Relaxed structures from a DFT study of these cases:
- a Se vacancy with added F near the interface of h-BN on monolayer WSe2
- a Se vacancy near the interface of h-BN on monolayer WSe2

They can include metastable forms and reference structures, such as a clean host or a free molecule. Learned potentials proposed many of the starting structures, and made any amorphous part.

A periodic cell (B84FN84Se31W16, charge -2, net moment 1 μB), relaxed in r2SCAN+rVV10:
216
Lattice="13.1978 0 0 0 11.4296 0 0 0 16.7688" pbc="T T T"
Se 4.696 0.86 1.348
Se 1.389 0.886 1.509
Se 3.071 9.412 1.517
Se 11.317 0.889 1.589
Se 9.662 3.739 1.605
Se 12.996 3.742 1.591
Se 1.452 6.574 1.587
Se 4.751 6.615 1.595
Se 8.033 6.613 1.604
Se 11.335 6.583 1.617
Se 9.686 9.446 1.616
Se 12.974 9.444 1.588
Se 7.98 0.841 1.661
Se 3.191 3.711 1.653
Se 6.326 3.72 1.662
Se 6.407 9.566 1.669
W 3.114 11.379 3.059
W 1.456 2.757 3.223
W 1.441 8.497 3.235
W 4.718 8.534 3.235
W 12.99 11.364 3.231
W 6.141 0.136 3.285
W 4.782 2.484 3.278
W 8.031 2.785 3.281
W 11.337 2.792 3.259
W 9.671 5.641 3.277
W 13.01 5.637 3.265
W 3.111 5.68 3.27
W 6.383 5.7 3.277
W 8.066 8.497 3.292
W 11.34 8.498 3.27
W 9.722 11.336 3.277
Se 1.546 0.855 4.849
Se 8.011 0.865 4.921
Se 11.368 0.89 4.928
Se 3.157 3.662 4.885
Se 6.353 3.732 4.915
Se 9.682 3.732 4.936
Se 13.025 3.716 4.907
Se 1.458 6.607 4.933
Se 4.734 6.65 4.929
Se 11.348 6.581 4.926
Se 9.703 9.451 4.95
Se 13.007 9.466 4.906
Se 3.112 9.567 4.853
Se 6.338 9.573 4.897
F 5.171 1.14 4.986
Se 8.033 6.602 4.963
B 2.579 0.288 8.307
N 3.992 0.559 8.291
B 0.222 1.104 8.335
B 6.82 1.104 8.329
N 1.636 1.377 8.344
B 4.465 1.919 8.304
N 5.878 2.192 8.325
B 2.108 2.737 8.336
N 3.522 3.007 8.344
B 6.348 3.552 8.335
B 12.948 3.553 8.346
N 1.165 3.825 8.348
B 3.992 4.368 8.336
B 1.635 5.186 8.346
N 3.049 5.458 8.341
B 3.521 6.819 8.345
N 2.578 7.907 8.338
B 5.406 8.452 8.349
B 3.05 9.268 8.312
N 4.464 9.54 8.318
B 0.693 10.084 8.332
B 7.29 10.084 8.339
N 2.106 10.357 8.319
B 4.935 10.901 8.292
N 6.349 11.173 8.321
N 12.948 11.173 8.337
B 9.175 0.288 8.37
N 10.59 0.559 8.382
N 8.234 1.377 8.385
B 11.062 1.919 8.367
N 12.476 2.192 8.353
B 8.705 2.736 8.373
N 10.12 3.008 8.387
N 7.763 3.825 8.365
B 10.591 4.369 8.366
N 5.405 4.642 8.353
N 12.004 4.642 8.368
B 8.233 5.185 8.366
N 9.648 5.458 8.368
B 5.876 6.002 8.372
B 12.476 6.003 8.378
N 0.691 6.274 8.379
N 7.29 6.274 8.392
B 10.12 6.819 8.373
N 4.934 7.092 8.384
N 11.534 7.092 8.401
B 1.164 7.634 8.355
B 7.762 7.634 8.371
N 9.177 7.907 8.372
B 12.006 8.451 8.376
N 0.222 8.723 8.37
N 6.821 8.723 8.367
B 9.648 9.268 8.359
N 11.063 9.54 8.369
N 8.705 10.357 8.362
B 11.533 10.901 8.354
N 2.567 0.286 11.592
N 9.166 0.286 11.628
B 3.981 0.558 11.593
B 10.58 0.558 11.628
N 0.21 1.102 11.611
N 6.809 1.102 11.611
B 1.625 1.374 11.601
B 8.223 1.374 11.623
N 4.452 1.919 11.596
N 11.051 1.918 11.63
B 5.866 2.191 11.607
B 12.465 2.191 11.621
N 2.096 2.735 11.604
N 8.694 2.735 11.631
B 3.51 3.007 11.602
B 10.108 3.007 11.633
N 6.338 3.551 11.618
N 12.937 3.551 11.624
B 1.153 3.823 11.615
B 7.752 3.823 11.628
N 3.981 4.368 11.611
N 10.58 4.368 11.638
B 5.395 4.64 11.617
B 11.994 4.64 11.632
N 1.624 5.184 11.619
N 8.223 5.184 11.636
B 3.039 5.456 11.615
B 9.637 5.456 11.639
N 5.867 6 11.624
N 12.465 6 11.633
B 0.682 6.273 11.624
B 7.28 6.273 11.631
N 3.51 6.817 11.615
N 10.108 6.817 11.64
B 4.924 7.089 11.617
B 11.523 7.089 11.635
N 1.153 7.633 11.619
N 7.752 7.633 11.632
B 2.567 7.905 11.612
B 9.166 7.905 11.636
N 5.395 8.45 11.614
N 11.994 8.45 11.631
B 0.21 8.722 11.62
B 6.809 8.722 11.621
N 3.038 9.266 11.602
N 9.637 9.266 11.634
B 4.453 9.538 11.602
B 11.051 9.538 11.63
N 0.682 10.083 11.611
N 7.281 10.083 11.618
B 2.096 10.355 11.6
B 8.694 10.355 11.627
N 4.924 10.899 11.595
N 11.523 10.899 11.626
B 6.338 11.171 11.607
B 12.937 11.171 11.615
B 2.565 0.279 14.833
N 3.978 0.549 14.807
N 1.622 1.367 14.829
B 4.45 1.91 14.848
B 9.162 0.278 14.895
N 10.577 0.549 14.885
B 0.209 1.095 14.881
B 6.807 1.095 14.882
N 8.221 1.367 14.876
B 11.049 1.91 14.9
N 5.864 2.183 14.867
N 12.463 2.183 14.897
B 2.095 2.727 14.861
B 8.692 2.727 14.9
N 3.508 2.998 14.851
N 10.107 2.998 14.896
B 6.335 3.543 14.902
B 12.935 3.544 14.906
N 1.151 3.816 14.889
N 7.75 3.816 14.908
B 3.978 4.359 14.893
B 10.577 4.359 14.918
N 5.392 4.632 14.894
N 11.991 4.633 14.905
B 1.622 5.176 14.899
B 8.22 5.176 14.92
N 3.036 5.449 14.9
N 9.635 5.449 14.925
B 5.863 5.993 14.893
B 12.463 5.993 14.895
N 0.678 6.264 14.88
N 7.277 6.264 14.894
B 3.508 6.809 14.892
B 10.107 6.81 14.918
N 4.921 7.082 14.868
N 11.52 7.082 14.884
B 1.151 7.625 14.886
B 7.749 7.625 14.908
N 2.565 7.897 14.882
N 9.163 7.898 14.917
B 5.393 8.442 14.881
B 11.992 8.442 14.894
N 0.209 8.713 14.875
N 6.807 8.713 14.887
B 3.036 9.259 14.878
B 9.634 9.259 14.92
N 4.451 9.531 14.865
N 11.05 9.531 14.906
B 0.68 10.075 14.884
B 7.277 10.075 14.902
N 2.093 10.348 14.857
N 8.691 10.347 14.905
B 4.921 10.892 14.858
B 11.52 10.892 14.904
N 6.335 11.164 14.877
N 12.935 11.164 14.892

A periodic cell (B84FN84Se31W16, charge -2, net moment 1 μB), relaxed in r2SCAN+rVV10:
216
Lattice="13.1978 0 0 0 11.4296 0 0 0 16.7688" pbc="T T T"
Se 4.795 1.153 1.349
Se 3.113 3.996 1.51
Se 6.475 3.994 1.51
Se 11.393 1.087 1.609
Se 9.745 3.937 1.595
Se 13.04 3.935 1.596
Se 1.49 6.829 1.582
Se 8.098 6.829 1.583
Se 11.392 6.809 1.61
Se 4.794 6.852 1.571
Se 9.754 9.675 1.624
Se 13.033 9.676 1.625
Se 1.564 1.026 1.664
Se 8.02 1.023 1.667
Se 3.132 9.744 1.65
Se 6.456 9.744 1.651
W 4.795 2.977 3.055
W 1.528 3.004 3.229
W 8.059 3.005 3.228
W 3.153 5.867 3.225
W 6.435 5.867 3.225
W 9.77 0.131 3.298
W 13.018 0.133 3.298
W 3.43 0.26 3.276
W 6.15 0.256 3.279
W 11.393 2.986 3.272
W 9.729 5.848 3.257
W 13.059 5.849 3.257
W 1.464 8.7 3.274
W 4.794 8.728 3.262
W 8.128 8.699 3.275
W 11.393 8.711 3.285
Se 3.226 3.886 4.845
Se 6.363 3.885 4.845
Se 1.614 1.086 4.895
Se 7.971 1.084 4.894
Se 9.708 3.936 4.91
Se 13.076 3.934 4.91
Se 1.519 6.785 4.926
Se 4.793 6.812 4.902
Se 8.071 6.785 4.926
Se 11.393 6.781 4.924
Se 3.15 9.701 4.913
Se 6.439 9.7 4.914
F 4.797 0.599 4.978
Se 11.394 1.112 4.976
Se 9.743 9.658 4.955
Se 13.045 9.66 4.953
B 2.558 0.218 8.336
N 3.971 0.489 8.31
B 6.8 1.034 8.322
B 4.443 1.849 8.295
N 5.857 2.123 8.298
B 2.087 2.666 8.344
N 3.501 2.938 8.324
B 6.328 3.483 8.306
N 7.743 3.755 8.332
B 3.971 4.299 8.317
N 5.385 4.572 8.328
B 1.615 5.116 8.341
B 8.213 5.116 8.34
N 3.029 5.389 8.334
B 3.501 6.75 8.346
B 3.03 9.199 8.33
N 4.444 9.47 8.333
B 7.27 10.015 8.343
N 2.085 10.287 8.348
B 4.914 10.832 8.305
N 6.329 11.104 8.327
B 9.155 0.218 8.374
N 10.57 0.489 8.386
B 0.203 1.035 8.366
N 1.615 1.307 8.381
N 8.214 1.307 8.38
B 11.042 1.85 8.367
N 12.457 2.123 8.37
B 8.685 2.666 8.353
N 10.1 2.938 8.369
B 12.928 3.484 8.354
N 1.144 3.755 8.351
B 10.57 4.299 8.355
N 11.984 4.572 8.369
N 9.628 5.389 8.356
B 5.856 5.932 8.351
B 12.455 5.933 8.378
N 0.671 6.204 8.373
N 7.27 6.204 8.362
B 10.1 6.75 8.371
N 4.914 7.021 8.379
N 11.513 7.022 8.409
B 1.144 7.565 8.36
B 7.742 7.565 8.357
N 2.558 7.838 8.351
N 9.157 7.838 8.368
B 5.386 8.382 8.351
B 11.985 8.382 8.386
N 0.201 8.653 8.382
N 6.8 8.653 8.363
B 9.627 9.199 8.364
N 11.043 9.47 8.381
B 0.673 10.015 8.357
N 8.684 10.287 8.369
B 11.513 10.831 8.371
N 12.927 11.104 8.368
N 2.553 0.223 11.608
N 9.152 0.223 11.628
B 3.967 0.496 11.599
B 10.565 0.496 11.634
N 0.196 1.04 11.627
N 6.795 1.04 11.604
B 1.61 1.312 11.613
B 8.209 1.312 11.616
N 4.438 1.856 11.592
N 11.037 1.856 11.633
B 5.852 2.128 11.597
B 12.451 2.128 11.63
N 2.081 2.673 11.608
N 8.68 2.673 11.618
B 3.495 2.945 11.598
B 10.094 2.945 11.628
N 6.324 3.489 11.599
N 12.922 3.489 11.628
B 1.139 3.761 11.618
B 7.737 3.761 11.611
N 3.967 4.306 11.6
N 10.566 4.306 11.631
B 5.381 4.578 11.601
B 11.98 4.578 11.632
N 1.61 5.122 11.618
N 8.209 5.122 11.619
B 3.024 5.394 11.61
B 9.623 5.394 11.629
N 5.852 5.938 11.608
N 12.451 5.938 11.635
B 0.667 6.21 11.627
B 7.266 6.211 11.616
N 3.495 6.755 11.612
N 10.094 6.755 11.636
B 4.91 7.027 11.61
B 11.508 7.027 11.638
N 1.139 7.571 11.628
N 7.738 7.571 11.624
B 2.553 7.843 11.618
B 9.151 7.843 11.632
N 5.381 8.388 11.612
N 11.98 8.388 11.64
B 0.196 8.66 11.633
B 6.795 8.66 11.617
N 3.024 9.204 11.614
N 9.623 9.204 11.637
B 4.438 9.476 11.608
B 11.037 9.476 11.639
N 0.667 10.02 11.629
N 7.266 10.02 11.618
B 2.082 10.293 11.617
B 8.68 10.293 11.627
N 4.91 10.837 11.601
N 11.508 10.837 11.639
B 6.323 11.109 11.606
B 12.922 11.109 11.632
N 3.966 0.493 14.828
B 4.439 1.854 14.846
N 5.854 2.128 14.843
N 3.497 2.942 14.846
N 4.911 7.026 14.847
B 2.553 0.223 14.862
B 9.151 0.223 14.898
N 10.566 0.494 14.905
B 0.198 1.039 14.903
B 6.796 1.039 14.867
N 1.611 1.311 14.855
N 8.21 1.311 14.86
B 11.038 1.854 14.912
N 12.453 2.128 14.909
B 2.083 2.671 14.869
B 8.681 2.671 14.881
N 10.096 2.942 14.893
B 6.325 3.488 14.865
B 12.924 3.488 14.909
N 1.14 3.76 14.888
N 7.739 3.76 14.871
B 3.967 4.303 14.867
B 10.566 4.304 14.909
N 5.381 4.577 14.856
N 11.98 4.577 14.9
B 1.611 5.12 14.893
B 8.209 5.12 14.896
N 3.025 5.394 14.876
N 9.624 5.393 14.906
B 5.852 5.937 14.866
B 12.451 5.937 14.894
N 0.667 6.208 14.889
N 7.266 6.208 14.88
B 3.497 6.754 14.878
B 10.096 6.754 14.906
N 11.509 7.026 14.878
B 1.14 7.569 14.903
B 7.738 7.569 14.904
N 2.554 7.842 14.893
N 9.153 7.842 14.911
B 5.382 8.386 14.88
B 11.981 8.386 14.906
N 0.198 8.658 14.903
N 6.796 8.658 14.891
B 3.025 9.203 14.896
B 9.624 9.203 14.923
N 4.44 9.475 14.88
N 11.039 9.475 14.918
B 0.669 10.019 14.912
B 7.266 10.019 14.903
N 2.081 10.292 14.886
N 8.68 10.291 14.907
B 4.91 10.836 14.87
B 11.509 10.836 14.925
N 6.324 11.108 14.876
N 12.924 11.108 14.917

A periodic cell (B84FN84Se31W16, charge -2, net moment 1 μB), relaxed in r2SCAN+rVV10:
216
Lattice="13.1978 0 0 0 11.4296 0 0 0 16.7688" pbc="T T T"
Se 4.942 0.635 1.351
Se 8.245 0.666 1.511
Se 6.556 9.193 1.52
Se 11.514 0.667 1.584
Se 9.831 3.525 1.592
Se 13.161 3.516 1.604
Se 1.605 6.388 1.598
Se 4.886 6.396 1.597
Se 8.185 6.353 1.591
Se 11.496 6.363 1.617
Se 9.848 9.219 1.591
Se 13.14 9.228 1.615
Se 1.649 0.622 1.657
Se 3.302 3.504 1.66
Se 6.435 3.484 1.656
Se 3.219 9.338 1.667
W 6.522 11.159 3.062
W 8.175 2.536 3.224
W 4.909 8.312 3.238
W 8.184 8.275 3.239
W 9.845 11.142 3.233
W 4.84 2.261 3.279
W 1.597 2.565 3.278
W 11.49 2.567 3.258
W 9.826 5.418 3.267
W 13.165 5.42 3.275
W 3.252 5.482 3.276
W 6.525 5.457 3.272
W 1.563 8.269 3.289
W 11.488 8.277 3.269
W 13.107 11.119 3.273
W 3.484 11.337 3.28
Se 1.618 0.645 4.918
Se 8.089 0.634 4.852
Se 11.468 0.669 4.93
Se 6.468 3.435 4.883
Se 3.273 3.516 4.915
Se 9.803 3.498 4.907
Se 13.143 3.509 4.933
Se 4.899 6.429 4.931
Se 8.18 6.385 4.936
Se 11.486 6.362 4.926
Se 9.818 9.241 4.908
Se 13.125 9.235 4.945
Se 3.282 9.346 4.894
Se 6.512 9.353 4.856
F 4.461 0.92 4.981
Se 1.605 6.378 4.965
B 2.539 0.341 8.331
B 9.136 0.341 8.342
N 3.951 0.612 8.321
B 6.78 1.157 8.31
N 8.194 1.43 8.347
B 4.423 1.972 8.323
N 5.837 2.245 8.322
B 6.309 3.605 8.324
N 7.724 3.879 8.347
B 3.952 4.421 8.347
N 5.366 4.694 8.342
B 8.194 5.239 8.347
B 3.01 9.321 8.332
B 9.608 9.321 8.342
N 4.425 9.593 8.337
B 7.251 10.137 8.321
N 2.067 10.409 8.341
N 8.665 10.41 8.334
B 4.894 10.954 8.304
N 6.309 11.226 8.303
N 10.55 0.613 8.371
B 0.183 1.158 8.352
N 1.596 1.43 8.368
B 11.022 1.973 8.368
N 12.436 2.245 8.365
B 2.068 2.79 8.363
B 8.666 2.79 8.354
N 3.482 3.061 8.372
N 10.08 3.061 8.386
B 12.909 3.606 8.36
N 1.125 3.879 8.372
B 10.551 4.422 8.362
N 11.965 4.695 8.37
B 1.595 5.239 8.364
N 3.01 5.511 8.357
N 9.609 5.511 8.354
B 5.836 6.055 8.355
B 12.436 6.056 8.379
N 0.651 6.327 8.392
N 7.25 6.327 8.368
B 3.481 6.872 8.355
B 10.08 6.872 8.358
N 4.894 7.145 8.376
N 11.493 7.145 8.391
B 1.124 7.688 8.378
B 7.722 7.688 8.355
N 2.538 7.96 8.359
N 9.137 7.96 8.355
B 5.366 8.505 8.351
B 11.966 8.505 8.382
N 0.182 8.776 8.399
N 6.781 8.776 8.36
N 11.023 9.594 8.365
B 0.654 10.137 8.357
B 11.494 10.954 8.355
N 12.908 11.226 8.353
N 2.527 0.347 11.611
N 9.126 0.347 11.611
B 3.941 0.62 11.603
B 10.54 0.619 11.621
N 0.17 1.164 11.627
N 6.769 1.164 11.597
B 1.585 1.436 11.62
B 8.183 1.436 11.607
N 4.413 1.98 11.603
N 11.011 1.98 11.627
B 5.826 2.252 11.602
B 12.425 2.252 11.63
N 2.056 2.797 11.623
N 8.655 2.797 11.615
B 3.47 3.068 11.614
B 10.069 3.068 11.624
N 6.298 3.613 11.609
N 12.897 3.613 11.636
B 1.113 3.885 11.632
B 7.712 3.885 11.614
N 3.941 4.429 11.62
N 10.54 4.429 11.632
B 5.355 4.701 11.615
B 11.954 4.701 11.637
N 1.585 5.246 11.636
N 8.183 5.246 11.621
B 2.999 5.518 11.627
B 9.597 5.518 11.628
N 5.827 6.062 11.617
N 12.426 6.062 11.64
B 0.642 6.334 11.638
B 7.241 6.334 11.617
N 3.47 6.878 11.625
N 10.069 6.878 11.63
B 4.884 7.151 11.617
B 11.483 7.151 11.635
N 1.113 7.695 11.635
N 7.712 7.695 11.615
B 2.527 7.967 11.626
B 9.126 7.967 11.621
N 5.355 8.511 11.608
N 11.954 8.511 11.634
B 0.171 8.784 11.632
B 6.769 8.784 11.607
N 2.998 9.328 11.616
N 9.597 9.328 11.619
B 4.413 9.6 11.606
B 11.011 9.6 11.626
N 0.642 10.144 11.627
N 7.241 10.144 11.601
B 2.056 10.416 11.618
B 8.655 10.416 11.609
N 4.884 10.961 11.597
N 11.483 10.96 11.626
B 6.298 11.233 11.596
B 12.897 11.233 11.627
N 3.933 0.619 14.826
N 8.177 1.437 14.844
N 6.764 8.782 14.832
N 6.292 11.232 14.847
B 2.521 0.347 14.872
B 9.119 0.347 14.872
N 10.533 0.619 14.88
B 0.165 1.163 14.911
B 6.763 1.163 14.857
N 1.578 1.436 14.878
B 4.406 1.979 14.853
B 11.005 1.979 14.893
N 5.82 2.251 14.858
N 12.419 2.251 14.909
B 2.051 2.796 14.888
B 8.649 2.796 14.873
N 3.464 3.067 14.861
N 10.063 3.067 14.871
B 6.292 3.612 14.893
B 12.891 3.612 14.922
N 1.108 3.885 14.907
N 7.706 3.885 14.889
B 3.935 4.427 14.901
B 10.534 4.428 14.91
N 5.349 4.701 14.896
N 11.948 4.701 14.917
B 1.579 5.245 14.919
B 8.177 5.245 14.905
N 2.993 5.517 14.916
N 9.591 5.517 14.912
B 5.819 6.062 14.891
B 12.419 6.062 14.913
N 0.635 6.334 14.903
N 7.233 6.334 14.88
B 3.464 6.878 14.909
B 10.062 6.878 14.91
N 4.878 7.151 14.874
N 11.476 7.151 14.894
B 1.107 7.694 14.905
B 7.705 7.694 14.874
N 2.521 7.966 14.907
N 9.119 7.966 14.892
B 5.35 8.511 14.862
B 11.949 8.511 14.896
N 0.165 8.782 14.883
B 2.993 9.328 14.9
B 9.591 9.327 14.896
N 4.407 9.6 14.865
N 11.006 9.6 14.895
B 0.636 10.143 14.905
B 7.234 10.143 14.857
N 2.05 10.416 14.891
N 8.648 10.416 14.872
B 4.877 10.961 14.854
B 11.476 10.96 14.905
N 12.891 11.232 14.911

A periodic cell (B84FN84Se31W16, charge -2, net moment 1 μB), relaxed in r2SCAN+rVV10:
216
Lattice="13.1978 0 0 0 11.4296 0 0 0 16.7688" pbc="T T T"
Se 4.352 0.882 1.345
Se 1.046 0.907 1.505
Se 2.731 9.433 1.513
Se 10.973 0.91 1.585
Se 2.85 3.729 1.649
Se 9.322 3.757 1.6
Se 12.655 3.762 1.587
Se 1.109 6.595 1.584
Se 4.405 6.635 1.591
Se 7.69 6.634 1.6
Se 10.99 6.602 1.613
Se 9.346 9.467 1.611
Se 12.633 9.462 1.583
Se 7.636 0.861 1.657
Se 5.985 3.741 1.658
Se 6.066 9.584 1.664
W 2.77 11.399 3.055
W 1.115 2.776 3.219
W 1.101 8.518 3.231
W 4.377 8.553 3.231
W 12.646 11.383 3.226
W 5.798 0.154 3.281
W 4.442 2.504 3.274
W 7.69 2.805 3.276
W 10.996 2.812 3.255
W 2.767 5.699 3.266
W 6.039 5.721 3.273
W 9.327 5.66 3.272
W 12.666 5.657 3.261
W 7.725 8.519 3.287
W 10.998 8.517 3.265
W 9.378 11.357 3.272
Se 1.2 0.874 4.845
Se 2.772 9.587 4.849
Se 7.666 0.885 4.916
Se 11.025 0.911 4.923
Se 2.816 3.679 4.881
Se 12.685 3.736 4.903
Se 6.013 3.753 4.911
Se 9.341 3.751 4.932
Se 1.114 6.629 4.929
Se 11.003 6.601 4.922
Se 4.39 6.67 4.925
Se 9.363 9.472 4.945
Se 12.666 9.484 4.902
Se 5.999 9.591 4.893
F 4.829 1.161 4.982
Se 7.689 6.624 4.958
B 2.672 0.282 8.301
N 4.085 0.553 8.288
B 0.316 1.098 8.324
B 6.913 1.098 8.323
N 1.729 1.371 8.327
B 4.557 1.913 8.292
N 5.971 2.186 8.318
N 12.569 2.186 8.344
B 2.201 2.731 8.317
N 3.615 3.002 8.322
B 6.441 3.546 8.334
B 13.041 3.547 8.34
N 1.256 3.819 8.338
B 4.085 4.362 8.329
B 1.728 5.179 8.344
N 3.142 5.452 8.336
B 3.614 6.812 8.337
B 1.257 7.628 8.349
N 2.671 7.9 8.331
B 5.499 8.445 8.337
B 3.142 9.262 8.309
N 4.556 9.533 8.313
B 0.786 10.078 8.324
B 7.383 10.078 8.337
N 2.199 10.351 8.321
B 5.028 10.895 8.29
N 6.442 11.166 8.319
N 13.04 11.167 8.33
B 9.269 0.282 8.373
N 10.684 0.552 8.389
N 8.328 1.37 8.374
B 11.155 1.913 8.361
B 8.798 2.73 8.36
N 10.214 3.002 8.369
N 7.856 3.819 8.36
B 10.684 4.363 8.359
N 5.498 4.636 8.358
N 12.097 4.636 8.369
B 8.326 5.179 8.369
N 9.741 5.452 8.365
B 5.97 5.996 8.375
B 12.57 5.996 8.377
N 0.785 6.267 8.386
N 7.384 6.267 8.403
B 10.213 6.813 8.365
N 5.028 7.085 8.371
N 11.627 7.085 8.386
B 7.855 7.628 8.369
N 9.27 7.9 8.367
B 12.098 8.445 8.359
N 0.315 8.717 8.352
N 6.914 8.716 8.353
B 9.74 9.262 8.357
N 11.155 9.534 8.359
N 8.798 10.351 8.369
B 11.626 10.895 8.352
N 2.664 0.278 11.584
N 9.263 0.278 11.625
B 4.078 0.551 11.587
B 10.677 0.55 11.623
N 0.307 1.095 11.604
N 6.906 1.095 11.608
B 1.721 1.367 11.593
B 8.32 1.367 11.62
N 4.549 1.911 11.589
N 11.148 1.911 11.624
B 5.963 2.183 11.602
B 12.562 2.183 11.615
N 2.192 2.728 11.596
N 8.791 2.728 11.627
B 3.607 3 11.595
B 10.205 3 11.629
N 6.435 3.544 11.614
N 13.034 3.544 11.618
B 1.25 3.816 11.608
B 7.848 3.816 11.625
N 4.078 4.361 11.605
N 10.677 4.36 11.633
B 5.492 4.633 11.613
B 12.091 4.633 11.627
N 1.721 5.177 11.613
N 8.32 5.177 11.633
B 3.135 5.449 11.609
B 9.734 5.449 11.635
N 5.963 5.993 11.621
N 12.562 5.993 11.627
B 0.779 6.265 11.618
B 7.377 6.265 11.628
N 3.607 6.81 11.61
N 10.205 6.81 11.636
B 5.021 7.082 11.613
B 11.62 7.082 11.63
N 1.25 7.626 11.613
N 7.849 7.626 11.629
B 2.664 7.898 11.606
B 9.263 7.898 11.632
N 5.492 8.443 11.61
N 12.091 8.442 11.625
B 0.307 8.715 11.613
B 6.906 8.715 11.618
N 3.135 9.259 11.596
N 9.734 9.259 11.63
B 4.549 9.531 11.597
B 11.148 9.531 11.625
N 0.778 10.075 11.603
N 7.377 10.075 11.616
B 2.193 10.348 11.592
B 8.791 10.348 11.623
N 5.021 10.892 11.59
N 11.62 10.892 11.62
B 6.434 11.164 11.603
B 13.034 11.164 11.608
B 2.664 0.269 14.821
N 4.077 0.54 14.786
N 1.722 1.358 14.833
B 4.549 1.9 14.843
N 2.192 10.338 14.842
B 9.262 0.269 14.888
N 10.676 0.54 14.869
B 0.308 1.085 14.878
B 6.905 1.085 14.887
N 8.32 1.358 14.884
B 11.148 1.9 14.895
N 5.963 2.173 14.871
N 12.562 2.173 14.891
B 2.193 2.718 14.865
B 8.791 2.718 14.907
N 3.607 2.989 14.854
N 10.206 2.989 14.903
B 6.433 3.534 14.899
B 13.033 3.534 14.899
N 1.249 3.806 14.886
N 7.848 3.806 14.907
B 4.077 4.35 14.888
B 10.677 4.351 14.914
N 5.491 4.624 14.883
N 12.09 4.624 14.891
B 1.721 5.167 14.888
B 8.319 5.167 14.911
N 3.135 5.439 14.892
N 9.733 5.439 14.919
B 5.963 5.984 14.884
B 12.562 5.984 14.884
N 0.778 6.255 14.861
N 7.376 6.255 14.878
B 3.607 6.8 14.889
B 10.206 6.8 14.916
N 5.021 7.073 14.872
N 11.62 7.073 14.886
B 1.25 7.615 14.879
B 7.848 7.615 14.904
N 2.663 7.888 14.877
N 9.262 7.888 14.914
B 5.492 8.433 14.888
B 12.091 8.433 14.898
N 0.308 8.704 14.88
N 6.906 8.704 14.895
B 3.135 9.249 14.87
B 9.733 9.249 14.914
N 4.548 9.522 14.866
N 11.147 9.521 14.901
B 0.779 10.066 14.877
B 7.376 10.066 14.902
N 8.79 10.338 14.896
B 5.019 10.883 14.85
B 11.619 10.882 14.892
N 6.433 11.154 14.878
N 13.033 11.154 14.882
